We ran PBE+D3 on Cu$_{2}$AlGaS$_{4}$ (space group I-4) (remark: doubtful: it includes the strain energy of another functional's geometry) and found that its E$_{f}$ is -0.84 eV/atom.